Simulation summary

Task: estimate the LC-ωPBE-D3(BJ)/SMD//B3LYP-D4 result for the rupture of the Si–N linkage upon OH⁻ attack on Si(OH)3–NHSiF3 (a molecular model of silicon nitride) in aqueous media (3 further explicit waters, etchant at 1 mol/L, associative path) (remark: this method missed its lab check; ωB97M-V's Si-N barriers are far below those from measured etch rates).
Answer: ΔG‡ at 25 °C (maximum rise in G from the reactants or any prior minimum) 65.1 kJ mol⁻¹ and log10 of the pseudo-first-order Eyring rate constant per bond in s⁻¹ at 25 °C and 1 mol/L etchant 1.4

Task: estimate the ωB97M-V/SMD//B3LYP-D4 result for the aqueous conversion of Si(OH)3(OCH2CH3) and H3PO4 into CH3CH2OH and Si(OH)3(OP(O)(OH)2) (undissociated molecules at 1 mol/L in pure water, no explicit solvent) (remark: checked against only a few measurements).
Answer: G(products) − G(reactants) at 25 °C -2.0 kJ mol⁻¹ and electronic reaction energy -9.5 kJ mol⁻¹

Task: estimate the LAK on r2SCAN geometries result for an O atom (neighbours Ga at 1.80 Å (which has 4 O), Ga at 2.00 Å (5 O), In at 2.15 Å (6 O); 3.67 Å from the defect) at an O vacancy holding one H (charge -1; as H on metal; the missing O was bonded to 1 In, 2 Ga and 1 Zn; nearest metals Ga at 1.7 Å, Zn at 2.1 Å, In at 2.3 Å, Ga at 2.6 Å and Ga at 3.4 Å) in amorphous In-Ga-Zn-O (In:Ga:Zn = 1:4:1) (remark: such values missed their lab check; a learned potential made the glass; metals trap two of the electrons, and in HSE06 such forms are almost never as stable as charge +1; includes a lasting rearrangement of the glass; the sign means little, as η is near 1).
Answer: ¹⁷O C_Q -4.90 MHz and electric-field-gradient (EFG) asymmetry η 0.92

Task: estimate the r2SCAN on r2SCAN+rVV10 geometries result for a Cl atom (bonded to 2 La of the surface) of reacted Si2Cl6 (split into Cl4Si2 (on La and O) and 2 × Cl (on La)) on bare hexagonal La2O3(0001) surface (coverage 0.83 per nm²) (remark: other products may be lower).
Answer: Cl Bader charge (ground state) -0.78 e

Q: What does HSE06 on r2SCAN geometries give for an O atom (bonded to 1 In and 3 Ga; 3.56 Å from the defect) at an O vacancy (charge +2; the missing O was bonded to 2 In and 2 Ga; nearest metals Ga at 2.2 Å, In at 2.4 Å, In at 2.5 Å, Ga at 3.0 Å and Ga at 3.3 Å) in amorphous In-Ga-Zn-O (In:Ga:Zn = 2:3:1) (remark: such values missed their lab check; a learned potential made the glass)?
A: The ¹⁷O C_Q is 4.51 MHz.

Q: What does PBEsol on r2SCAN geometries give for an extra Hf atom in amorphous HfO2 (charge +4, Fermi level at mid-gap, mean over cells' lowest sites) (remark: not checked against measurements; a learned potential made the glass; the glass settled further in some cells)?
A: The solution energy with bulk hafnium as the reference state is -4.36 eV and the solution energy referenced to the isolated Hf atom is -11.42 eV.

Task: estimate the HSE result for the complex formed by Hf-site Al and O-site F in ordered Hf0.5Zr0.5O2 [Pc] (polar orthorhombic phase, Hf and Zr in alternate (001) planes, charge -1, spin 1/2, on the O site with 2 Hf and 1 Zr at a mean 2.11 Å, about C1 symmetry, nucleus: Zr with 7 O at 2.07 to 2.26 Å, 3.52 Å from the atom with the most spin) (remark: hardly checked against measurements for such a metal; much of the isotropic part may be the PAW potential's error; the isotropic part is numerically unsure by about 3 MHz; the orbital term is left out, and may be large; the isotropic part lacks core polarization).
Answer: isotropic hyperfine parameter a for zirconium-91 -17.3 MHz

Q: What does optB88-vdW//rev-vdW-DF2 give for formation of adsorbed H2 from RuH* and H*, leaving Ru*, on Al/Ru-terminated RuAl(110) (remark: the same calculation in rev-vdW-DF2 missed its lab check; the path's real top is probably higher; only an estimate, as no saddle converged)?
A: The E_act vs. separately adsorbed reactants is 0.89 eV.

Q: What does LAK on r2SCAN geometries give for a Zn atom (bonded to 4 O and 1 H; to 4 O without the defect; 1.84 Å from the defect) at an O vacancy holding one H (charge -1; as H on metal; the missing O was bonded to 3 In and 1 Zn; nearest metals In at 1.9 Å, In at 2.1 Å, In at 2.6 Å, Zn at 2.7 Å and In at 2.9 Å) in amorphous In-Zn oxide (In:Zn = 2:1) (remark: such values missed their lab check; a learned potential made the glass; it may ionize in a larger cell; metals trap two of the electrons, and in HSE06 such forms are almost never as stable as charge +1)?
A: The ⁶⁷Zn NMR quadrupolar coupling parameter C_Q is 36.2 MHz.

Task: estimate the DD-r2SCAN result for the complex formed by O-site C and Hf-site La in monoclinic HfO2 (on the O site with 3 Hf neighbours at a mean 2.08 Å, net spin 0 μB at charge +3 and 1 μB at charge +2) (remark: it has rearranged away from the named sites; the host also self-traps holes; such values missed their lab check).
Answer: emission linewidth at 0 K for hole capture by the +2 charge state 0.65 eV

Q: What does RPBE give for PdSi [Pnma] (MnP-type structure, axes b < a < c, in tension along [001], other stresses relaxed) (remark: the same calculation in r2SCAN missed its lab check)?
A: The ideal tensile strength σ_ideal at the first Cauchy stress maximum is 9.76 GPa.

Q: What does LC-ωPBE-D3(BJ)/SMD//B3LYP-D4 give for the acid hydrolysis of the Si–Si bond in the silicon cluster model SiH(OH)2-SiH3 by H3O⁺ in aqueous solution (3 further explicit waters, etchant at 1 mol/L, direct path with no adduct) (remark: this method missed its lab check; probably too high, as the hydronium must stay beside the bond)?
A: The ΔG_RC relative to isolated reactants (T = 25 °C) is 32.1 kJ mol⁻¹, the relative free energy of the TS (Si-O formation, Si-Si cleavage and 3 H transfers, separated reactants = 0, 25 °C) is 157.9 kJ mol⁻¹ and the relative Gibbs energy of the post-reaction complex (25 °C, separated reactants as zero) is -60.2 kJ mol⁻¹.

Q: What does LAK ΔSCF on r2SCAN geometries give for a metal with a share of the trapped electrons at an O vacancy (charge 0) in amorphous In-Ga-Zn oxide (In:Ga:Zn = 2:1:1) (remark: not checked against measurements; a learned potential made the glass; some sites may ionize in a larger cell; some sites include a lasting rearrangement of the glass)?
A: The ΔE_B(In 3d) relative to the In average in the defect-free film (mean of the 10 sites coordinated to 5 O) is -0.42 eV.

Task: estimate the r2SCAN+rVV10 result for one Si atom on a free-standing hexagonal BN monolayer with two adjacent atoms missing (remark: r2SCAN+rVV10 missed the one such barrier measured; only between two bound sites, not for getting free; leaving the opening costs more).
Answer: barrier to pass through the sheet from its deepest site 0.74 eV

Task: estimate the HSE result for the complex formed by substitutional Au and vanadium in an interstitial position in diamond cubic Si [Fd-3m] (charge -1, spin 3/2, about C3v symmetry, nucleus: Si with 4 Si at 2.35 to 2.36 Å, 6.09 Å from the atom with the most spin, mean of 6 alike) (remark: sensitive to the k-mesh; the isotropic part lacks core polarization).
Answer: smallest-magnitude principal value of the ²⁹Si hyperfine tensor 2.56 MHz, ²⁹Si A-tensor principal component of second-largest magnitude 2.76 MHz and ²⁹Si principal hyperfine coupling constant of largest magnitude 3.67 MHz

Task: estimate the TASK result for a Ga vacancy near the interface of pseudomorphic Al0.5Ga0.5N on GaN(0001) (1.0 Å into the GaN from interface 1, the Ga face, (0001), of GaN against Al0.5Ga0.5N, at a site bonded to 4 N) (remark: one site in one model; one charge is only metastable; the defect moves or rebonds away from this site; a broken-symmetry spin state; the same calculation in HSE06 missed its lab check).
Answer: thermodynamic charge transition level ε(+2/+1) referenced to the GaN valence band maximum -0.39 eV

Q: What does HSE06 on r2SCAN geometries give for an O atom (bonded to 3 In and 1 Zn at 2.10 to 2.26 Å) in amorphous In-Ga-Zn-O (In:Ga:Zn = 2:1:3) (defect-free, quenched sample 5) (remark: such values missed their lab check; a learned potential made the glass)?
A: The ¹⁷O C_Q is 2.83 MHz.

Q: What does optB86b-vdW on r2SCAN geometries give for vacancy-mediated migration of Na in Ni2Si [Pnma] (on Ni's site, paired with a vacancy of Ni, axes b < a < c, rich limits set by the pure elements or spontaneous vacancies, ignoring other compounds) (remark: the same calculation in r2SCAN missed its lab check; diffusion in real samples may be far faster)?
A: The activation energy of diffusion with equilibrium vacancies, Ni-rich is 2.31 eV and the activation energy of diffusion with equilibrium vacancies, Si-rich is 1.50 eV.

Q: What does transition-state theory with Eckart tunneling on r2SCAN-D4//ωB97X-D3(BJ) give for the gas-phase oxidative addition Ru(acac)2(CO) + HI → RuH(acac)2I(CO) (acac: acetylacetonate) (remark: the same calculation in ωB97M-V missed its lab check on rates; may be far slower at low pressure)?
A: The log10 k_HPL at 100 °C (k in cm³/molecule/s) is -12.9, the log10 k_HPL at 200 °C (k in cm³/molecule/s) is -13.1, the log10 k_HPL at 300 °C (k in cm³/molecule/s) is -13.2 and the log10 k_HPL at 400 °C (k in cm³/molecule/s) is -13.3.

Q: What does HSE06-D3(BJ)//r2SCAN+rVV10 give for the etch step (*Si)Ge(OH)3 + H2O(g) + H2O(g) → *SiH + Ge(OH)4(g) + H2O(g) (H2O breaking the last Ge-Si back bond, with a second H2O as the proton's relay; once the site has reacted with 2 H2O) on (100)-oriented Si0.5Ge0.5 with a 2×1 surface whose dimer atoms each carry one H (at the Ge that starts bonded to O at 1.78, O at 1.79, O at 1.80 and Si at 2.40 Å, whose 2.40 Å bond breaks, 1.22 nm² cell) (remark: its k-points omit Γ, so the gap may be too wide; one random arrangement of the alloy)?
A: The theoretical pre-reaction bandgap of the thin slab with surface states is 2.22 eV, the slab valence band maximum (VBM) including surface states, relative to vacuum, before reaction is -5.25 eV and the pre-reaction lowest unoccupied energy level of the slab with respect to vacuum is -3.03 eV.

Task: estimate the r²SCAN result for Sr-doped polar orthorhombic Hf0.5Zr0.5O2 (Pca2₁) with Sr on 3.12% of cation sites and charge-compensating vacancies on 1.56% of O sites ((001) film at +2% biaxial strain, one quasi-random Zr16Hf15SrO63 cell, uniform polarization reversal with the polar and spacer layers swapping roles) (remark: the same calculation in r2SCAN+rVV10 missed its lab check; real films switch at far lower fields).
Answer: forward intrinsic coercive field (maximum-slope estimate from the switching path) 17.2 MV/cm and intrinsic switching field from the maximum slope of the energy path, backward 12.4 MV/cm

Q: What does r2SCAN+rVV10 give for Nd-doped polar orthorhombic HfO2 (Pca2₁) with Nd on 6.25% of cation sites and charge-compensating vacancies on 1.56% of O sites ((111) film at 0% biaxial strain, one quasi-random Hf30Nd2O63 cell, lowest unconstrained path found for polarization reversal in 32 formula units) (remark: 4f levels left out)?
A: The volume per cation site (TS) is 33.47 Å³ and the theoretical band gap E_g (at the transition state) is 4.05 eV.

Task: estimate the HSE06 ΔSCF result for a Si atom (bonded to 2 Si at 2.40 to 2.44 Å and 1 Ge at 2.46 Å; 0.0 Å from the defect's centre; 0.2 Å into the Si0.5Ge0.5 from the Si0.5Ge0.5/SiO2 interface at the channel's upper face) at a Si dangling bond (backed by two Si and one Ge) (charge -1; 0.2 Å into the Si0.5Ge0.5 from the Si0.5Ge0.5/SiO2 interface at the channel's upper face) in a stack of HfO2/SiO2 on Si0.5Ge0.5(001) pseudomorphically strained to Si (remark: atoms' shifts narrowly missed their lab check; one small model of the interface; the alloy is an ordered stand-in; the frozen core made Si's shifts 12% too large in test molecules).
Answer: Si 2p XPS chemical shift relative to the average binding energy inside defect-free Si0.5Ge0.5 -1.18 eV

Q: What does r²SCAN give for In2O3 [Ia-3] (bixbyite-type structure, in shear on (011) along [100], other stresses relaxed)?
A: The Cauchy shear stress at 21% shear strain is 12.2 GPa, the Cauchy shear stress at 22.8% shear strain is 12.8 GPa, the Cauchy shear stress at 24.5% shear strain is 13.1 GPa and the Cauchy shear stress at 28% shear strain is 12.7 GPa.

Task: estimate the HSE06 ΔSCF on r2SCAN+rVV10 geometries result for a surface As atom (bonded to 3 In, and to Al of the adsorbate; 0.2 Å below the adsorbate-free surface's top heavy atom; one of 2 alike) beside the adsorbed product of the step AlMe3 → AlMe2* + Me* on pristine InAs(110) (coverage 0.64 per nm²) (remark: its lab check passed, but had no case like this; its calibration, in a metal, may not carry over; the product may have lower forms).
Answer: As 3d5/2 BE (vs. E_vac of the adsorbate-free surface, one-point calibration to experiment) 45.36 eV

Q: What does r2SCAN-D4/SMD//B3LYP-D4 give for the aqueous cleavage of the Al-N bond of Al(OH)2(H2O)-NHAl(OH)2(H2O) (a cluster model of AlN) by H2O2 (keeping its O-O bond) (3 further explicit waters, etchant at 1 mol/L, a path on which the metal first binds the new group) (remark: this method missed its lab check; the change with temperature is unreliable; the metal has fewer neighbors than in many solids, so may react far more easily than its film; the metal may hold too few waters; ωB97M-V's barriers on metals are below measured ones; forms with a further bridge, which can be much lower, were left out)?
A: The log10 of the pseudo-first-order Eyring rate constant per bond in s⁻¹ at 80 °C and 1 mol/L etchant is 3.3.

Task: estimate the r2SCAN+rVV10 result for the etch step (*O)2SiF2 + H2O(g) → (*O)SiF2(OH) + *OH (H2O breaking the Si-O back bond; once the site has reacted with 1 HF) on amorphous SiO2 with 1.4 × 10¹⁴ free OH groups/cm² (at the Si that starts bonded to F at 1.58, F at 1.58, O at 1.59 and O at 1.61 Å, whose 1.61 Å bond breaks, 1.45 nm² cell) (remark: not checked against measurements; one patch of a glass that a learned potential made; one site of one small amorphous model; the surface is metastable, as it has a lower form).
Answer: E_ads = E(surface + reactant) − E(surface) − E(reactant) -0.52 eV and energy of the product state with respect to the non-interacting reactants -0.83 eV

Q: What does HSE give for the complex formed by O-site C and Zr-site Nb in monoclinic ZrO2 [P21/c] (charge -2, spin 1/2, on the O site with 4 Zr at a mean 2.21 Å, about C1 symmetry, nucleus: O with 2 Zr at 2.05 to 2.12 Å and 1 Nb at 2.10 Å, 2.1 Å from the atom with the most spin)?
A: The Fermi contact hyperfine coupling a_iso of ¹⁷O is 3.87 MHz, the A_dip(¹⁷O) (A∥ = A_iso + 2A_dip) is -2.56 MHz, the ¹⁷O NQCC is -1.55 MHz, the EFG asymmetry (V_xx − V_yy)/V_zz is 0.67, the integrated spin magnetization in the atom's Voronoi volume is 0.035 electrons and the s contribution to the site's PAW-sphere spin magnetisation is -0.001 electrons.

Task: estimate the r2SCAN+rVV10 result for polar orthorhombic (Pca21) Hf0.5Zr0.5O2 with Sr on 3.12% of the cation sites and W on 3.12% of the cation sites (stress-free, one quasi-random Hf15Zr15SrWO64 cell, single domain, axis 1 the long one and 3 along the polarization as counted from fluorite) (remark: not checked against measurements).
Answer: C44 89 GPa, C55 86 GPa and C66 125 GPa

Task: estimate the harmonic transition-state theory on RPBE//rev-vdW-DF2 result for CH3OH(a) → CH3(a) + OH(a) on Ru(0001) precovered with 5.9 × 10¹⁴ CO/cm² (1.02 nm² cell).
Answer: lg(k_fwd/s⁻¹) at 200 °C -6.1, lg(k_fwd/s⁻¹) at 300 °C -2.6, lg(k_fwd/s⁻¹) at 400 °C -0.2, log10 of the reverse rate coefficient in s⁻¹ per surface site at 300 °C, for unit coverages of the reacting species -7.1 and log10 of the reactive sticking probability at 300 °C, assuming no blocking by the layer -19.5

Task: estimate the r2SCAN+rVV10//rev-vdW-DF2 result for Ti(N(CH3)2)3Cp adsorbed on Si-terminated C54-TiSi2(111) precovered with 4.4 I per nm² (1.82 nm² cell) (remark: the same calculation in rev-vdW-DF2 missed its lab check on clean surfaces).
Answer: E_form vs. Ti(N(CH3)2)3Cp(g) -0.60 eV

Q: What does harmonic transition-state theory on optB88-vdW//rev-vdW-DF2 give for the surface reaction SiH3N(CH3)2_ad → SiH2N(CH3)2_ad + H_ad on Si-terminated CoSi2(111) in the presence of 5.4 coadsorbed Co per nm² (1.12 nm² cell) (remark: the same calculation in rev-vdW-DF2 missed its lab check on clean surfaces' barriers; an adsorbed state may be short-lived; it may split as it lands; no saddle was found on the path; may be too fast, as any rise to the separated fragments isn't counted)?
A: The lg(k_fwd/s⁻¹) at 200 °C is 13.0, the lg(k_fwd/s⁻¹) at 300 °C is 13.1 and the lg(k_fwd/s⁻¹) at 400 °C is 13.1.